Ga dangling bond (backed by three N) with added NH2 near the interface of Al2O3 on Al0.25Ga0.75N(0001), Al2O3/Al0.25Ga0.75N interface 1, gallium-polar (0001) orientation of the Al0.25Ga0.75N, 0.8 Å into the Al0.25Ga0.75N | HISS (remark: one site in one model; the site was built around H, so may be tight; a lower structure may be missing; its depth differs with its charge; not checked against measurements) | NH2-radical binding energy (bound if >0), q = +1 before and after binding: 0.87 eV